Relaxed structures from a DFT study of the gas-phase ligand exchange HfH(CH3O)3 + SiH4 → HfH2(CH3O)2 + SiH3OCH3

They can include metastable forms and fragments. Learned potentials proposed many of the starting structures.

The products' complex (3 C, 14 H, 1 Hf, 3 O and 1 Si atoms, singlet), relaxed in ωB97X-D3(BJ):
22
pbc="F F F"
Hf 0.507 0.321 0.08
C -2.389 1.21 -1.153
H -1.979 2.214 -1.326
H -2.237 0.59 -2.049
H -3.46 1.269 -0.918
O -1.683 0.617 -0.055
C 3.281 0.381 1.876
H 3.007 0.117 2.911
H 3.728 1.39 1.881
H 4.044 -0.335 1.524
O 2.158 0.35 1.045
C 1.193 -1.844 -2.265
H 2.215 -2.123 -1.954
H 1.241 -1.432 -3.287
H 0.576 -2.758 -2.289
O 0.638 -0.905 -1.388
H 0.514 2.077 -0.592
Si -2.4 -0.084 1.344
H -2.404 -1.563 1.441
H -0.506 -0.364 1.58
H -2.221 0.632 2.63
H -3.822 0.241 0.965
